We ran r²SCAN on an O atom (bonded to 3 Ga at 1.82 to 1.88 Å) in non-crystalline Ga-Zn oxide of metal composition Ga:Zn = 1:1 (defect-free quenched configuration #2) (remark: such values missed their lab check; a learned potential made the glass) and found that its oxygen-17 quadrupolar coupling C_Q is 6.10 MHz and its asymmetry ηQ of the quadrupole coupling tensor is 0.34.
We ran r²SCAN on an O atom (bonded to 3 In and 1 Zn; 3.38 Å from the defect) (the lower in coupling of 2 such) at interstitial H (charge +1; as a hydroxyl; nearest metals In at 2.3 Å, In at 2.6 Å, Zn at 2.6 Å, In at 2.6 Å and In at 2.8 Å) in amorphous In-Ga-Zn-O (In:Ga:Zn = 4:1:1) (remark: such values missed their lab check; a learned potential made the glass) and found that its oxygen-17 quadrupolar coupling C_Q is -2.21 MHz and its asymmetry ηQ of the quadrupole coupling tensor is 0.63.
When an O atom (bonded to 2 In and 1 Zn; to 3 In and 1 Zn without the defect; 2.78 Å from the defect) at interstitial H (charge -1; as H on metal; nearest metals In at 1.8 Å, In at 1.9 Å, Ga at 3.1 Å, Ga at 3.2 Å and Zn at 3.4 Å) in amorphous InGaZnO4 is calculated with LAK on r2SCAN geometries (remark: such values missed their lab check; a learned potential made the glass; usually not the lowest form at this charge; includes a lasting rearrangement of the glass), the oxygen-17 quadrupolar coupling C_Q is 4.94 MHz.
When an O atom (bonded to 3 In; to 3 In and 1 Zn without the defect; 3.31 Å from the defect) at interstitial H (charge -1; as a hydroxyl; nearest metals Zn at 2.5 Å, In at 2.7 Å, Zn at 2.7 Å, In at 3.0 Å and Ga at 3.1 Å) in amorphous In-Ga-Zn-O (In:Ga:Zn = 2:2:1) is calculated with r²SCAN (remark: such values missed their lab check; a learned potential made the glass; metals trap two of the electrons, and in HSE06 such forms are almost never as stable as charge +1), the oxygen-17 quadrupolar coupling C_Q is 4.80 MHz and the asymmetry ηQ of the quadrupole coupling tensor is 0.68.
We ran LAK on r2SCAN geometries on an O atom (bonded to 1 In and 3 Ga; to 3 Ga without the defect; 2.45 Å from the defect) at an O vacancy holding one H (charge -1; as H on metal; the missing O was bonded to 2 In and 1 Ga; nearest metals Ga at 1.8 Å, In at 1.8 Å, In at 2.0 Å, Ga at 3.2 Å and Ga at 3.2 Å) in amorphous In-Ga-Zn-O (In:Ga:Zn = 1:3:2) (remark: such values missed their lab check; a learned potential made the glass; it may ionize in a larger cell; metals trap two of the electrons, and in HSE06 such forms are almost never as stable as charge +1) and found that its oxygen-17 quadrupolar coupling C_Q is 3.45 MHz.
When an O atom (bonded to 3 In and 1 Ga; 2.97 Å from the defect) at interstitial H (charge -1; as H on metal; nearest metals Ga at 1.9 Å, In at 2.0 Å, Zn at 2.5 Å, In at 3.0 Å and In at 3.1 Å) in amorphous In-Ga-Zn-O (In:Ga:Zn = 2:1:1) is calculated with LAK on r2SCAN geometries (remark: such values missed their lab check; a learned potential made the glass; usually not the lowest form at this charge), the oxygen-17 quadrupolar coupling C_Q is 3.28 MHz.
When an O atom (bonded to 3 In and 1 Ga; 3.89 Å from the defect) at an O vacancy (charge +2; the missing O was bonded to 2 In and 2 Zn; nearest metals In at 2.0 Å, Zn at 2.3 Å, Zn at 2.3 Å, In at 3.0 Å and Zn at 3.4 Å) in amorphous In-Ga-Zn-O (In:Ga:Zn = 3:1:1) is calculated with LAK on r2SCAN geometries (remark: such values missed their lab check; a learned potential made the glass; includes a lasting rearrangement of the glass), the oxygen-17 quadrupolar coupling C_Q is -2.79 MHz.
We ran r²SCAN on an O atom (bonded to 1 In and 2 Ga; to 1 In, 1 Ga and 1 Zn without the defect; 3.60 Å from the defect) at an O vacancy (charge +2; the missing O was bonded to 2 Ga and 1 Zn; nearest metals Ga at 1.7 Å, Zn at 1.9 Å, Ga at 1.9 Å, Zn at 3.3 Å and In at 3.3 Å) in amorphous In-Ga-Zn-O (In:Ga:Zn = 1:1:2) (remark: such values missed their lab check; a learned potential made the glass; the structure isn't a minimum in HSE06; includes a lasting rearrangement of the glass) and found that its oxygen-17 quadrupolar coupling C_Q is 3.53 MHz and its asymmetry ηQ of the quadrupole coupling tensor is 0.54.
We ran LAK on r2SCAN geometries on an O atom (bonded to 1 Ga and 2 Zn; 3.72 Å from the defect) at interstitial H (charge -1; as H on metal; nearest metals Zn at 1.6 Å, Zn at 1.7 Å, Zn at 3.2 Å, Zn at 3.2 Å and Zn at 3.2 Å) in amorphous Ga-Zn oxide (Ga:Zn = 1:5) (remark: such values missed their lab check; a learned potential made the glass; usually not the lowest form at this charge; the sign means little, as η is near 1) and found that its oxygen-17 quadrupolar coupling C_Q is -4.43 MHz.
We ran LAK on r2SCAN geometries on an O atom (bonded to 2 Ga and 1 Zn; 2.98 Å from the defect) at interstitial H (charge -1; as H on metal; nearest metals Zn at 1.6 Å, Ga at 2.6 Å, Ga at 2.7 Å, Ga at 3.1 Å and Ga at 3.1 Å) in amorphous In-Ga-Zn-O (In:Ga:Zn = 2:3:1) (remark: such values missed their lab check; a learned potential made the glass; usually not the lowest form at this charge) and found that its oxygen-17 quadrupolar coupling C_Q is -3.70 MHz.
When an O atom (bonded to 2 In and 1 Ga at 1.85 to 2.15 Å) in amorphous In-Ga-Zn-O (In:Ga:Zn = 10:1:1) (defect-free quenched configuration #4) is calculated with LAK on r2SCAN geometries (remark: such values missed their lab check; a learned potential made the glass), the oxygen-17 quadrupolar coupling C_Q is 4.17 MHz.
We ran HSE06 on r2SCAN geometries on an O atom (bonded to 2 In and 2 Zn; 2.94 Å from the defect) at an O vacancy (charge 0; the missing O was bonded to 2 Ga and 1 Zn; nearest metals Ga at 1.5 Å, Ga at 1.6 Å, Zn at 2.1 Å, Zn at 3.4 Å and Ga at 3.5 Å) in amorphous In-Ga-Zn-O (In:Ga:Zn = 1:2:1) (remark: such values missed their lab check; a learned potential made the glass) and found that its oxygen-17 quadrupolar coupling C_Q is 2.13 MHz.
We ran r2SCAN with semicore states on an O atom (bonded to 4 In at 2.13 to 2.28 Å) in In2O3 in the amorphous phase (defect-free quenched configuration #1) (remark: such values missed their lab check; a learned potential made the glass) and found that its oxygen-17 quadrupolar coupling C_Q is -1.02 MHz.
We ran r²SCAN on an O atom (bonded to 1 In, 1 Ga and 1 Zn; to 1 In, 1 Ga and 2 Zn without the defect; 2.37 Å from the defect) at an O vacancy (charge +2; the missing O was bonded to 2 In and 2 Zn; nearest metals Zn at 2.4 Å, In at 2.4 Å, In at 2.4 Å, Zn at 2.9 Å and Zn at 3.4 Å) in amorphous In-Ga-Zn oxide (In:Ga:Zn = 1:1:4) (remark: such values missed their lab check; a learned potential made the glass) and found that its oxygen-17 quadrupolar coupling C_Q is 5.13 MHz and its asymmetry ηQ of the quadrupole coupling tensor is 0.31.
When an O atom (bonded to 2 In and 1 Ga; 3.78 Å from the defect) at an O vacancy holding one H (charge +1; as H on metal; the missing O was bonded to 2 In and 2 Zn; nearest metals Zn at 1.9 Å, In at 2.1 Å, In at 2.9 Å, Zn at 3.1 Å and Ga at 3.1 Å) in amorphous In-Ga-Zn-O (In:Ga:Zn = 3:1:2) is calculated with r²SCAN (remark: such values missed their lab check; a learned potential made the glass), the oxygen-17 quadrupolar coupling C_Q is 5.44 MHz and the asymmetry ηQ of the quadrupole coupling tensor is 0.17.
We ran LAK on r2SCAN geometries on an O atom (bonded to 3 In at 2.05 to 2.14 Å) in non-crystalline In-Ga oxide of metal composition In:Ga = 3:1 (defect-free quenched configuration #2) (remark: such values missed their lab check; a learned potential made the glass) and found that its oxygen-17 quadrupolar coupling C_Q is 4.46 MHz.
We ran r²SCAN on an O atom (bonded to 2 Ga and 1 Zn; 2.80 Å from the defect) at interstitial H (charge -1; as a hydroxyl; nearest metals Ga at 2.4 Å, Zn at 2.5 Å, Zn at 2.5 Å, Ga at 2.8 Å and In at 3.0 Å) in amorphous In-Ga-Zn-O (In:Ga:Zn = 1:4:1) (remark: such values missed their lab check; a learned potential made the glass; it may ionize in a larger cell; metals trap two of the electrons, and in HSE06 such forms are almost never as stable as charge +1) and found that its oxygen-17 quadrupolar coupling C_Q is 5.83 MHz and its asymmetry ηQ of the quadrupole coupling tensor is 0.48.
We ran HSE06 on r2SCAN geometries on an O atom (bonded to 2 In and 2 Zn; 3.15 Å from the defect) at an O vacancy (charge +2; the missing O was bonded to 3 In and 1 Zn; nearest metals Zn at 2.1 Å, In at 2.4 Å, In at 2.6 Å, In at 2.7 Å and Zn at 2.8 Å) in non-crystalline In-Zn oxide of metal composition In:Zn = 1:1 (remark: such values missed their lab check; a learned potential made the glass) and found that its oxygen-17 quadrupolar coupling C_Q is -2.08 MHz.
When an O atom (bonded to 3 In and 1 Zn at 2.07 to 2.19 Å) in non-crystalline In-Zn oxide of metal composition In:Zn = 5:1 (defect-free quenched configuration #2) is calculated with HSE06 on r2SCAN geometries (remark: such values missed their lab check; a learned potential made the glass), the oxygen-17 quadrupolar coupling C_Q is -3.84 MHz.
We ran HSE06 on r2SCAN geometries on an O atom (bonded to 2 In and 1 Ga; 3.26 Å from the defect) at an O vacancy (charge 0; the missing O was bonded to 2 In and 1 Ga; nearest metals In at 1.5 Å, In at 1.8 Å, Ga at 1.9 Å, Ga at 3.5 Å and In at 3.6 Å) in amorphous In-Ga oxide (In:Ga = 2:1) (remark: such values missed their lab check; a learned potential made the glass) and found that its oxygen-17 quadrupolar coupling C_Q is 4.69 MHz.
When an O atom (bonded to 1 In and 3 Zn; 2.74 Å from the defect) at an O vacancy (charge 0; the missing O was bonded to 1 In and 3 Zn; nearest metals Zn at 1.6 Å, Zn at 1.8 Å, In at 1.9 Å, Zn at 3.1 Å and Zn at 3.2 Å) in amorphous In-Zn oxide (In:Zn = 1:3) is calculated with r²SCAN (remark: such values missed their lab check; a learned potential made the glass; it may ionize in a larger cell), the oxygen-17 quadrupolar coupling C_Q is -2.03 MHz and the asymmetry ηQ of the quadrupole coupling tensor is 0.88.
When an O atom (bonded to 1 In and 3 Zn at 1.91 to 2.11 Å) in amorphous In-Ga-Zn-O (In:Ga:Zn = 2:1:2) (defect-free quenched configuration #3) is calculated with HSE06 on r2SCAN geometries (remark: such values missed their lab check; a learned potential made the glass), the oxygen-17 quadrupolar coupling C_Q is -1.36 MHz.
When an O atom (bonded to 2 In and 2 Zn at 2.00 to 2.19 Å) in non-crystalline In-Zn oxide of metal composition In:Zn = 2:1 (defect-free quenched configuration #1) is calculated with r2SCAN with semicore states (remark: such values missed their lab check; a learned potential made the glass), the oxygen-17 quadrupolar coupling C_Q is -2.69 MHz.
We ran HSE06 on r2SCAN geometries on an O atom (bonded to 1 In, 1 Ga and 2 Zn; 3.41 Å from the defect) at an O vacancy holding one H (charge +1; as H on metal; the missing O was bonded to 1 Ga and 2 Zn; nearest metals Ga at 1.9 Å, Zn at 2.0 Å, Zn at 2.3 Å, In at 3.0 Å and Ga at 3.4 Å) in amorphous In-Ga-Zn-O (In:Ga:Zn = 5:1:3) (remark: such values missed their lab check; a learned potential made the glass) and found that its oxygen-17 quadrupolar coupling C_Q is -4.61 MHz.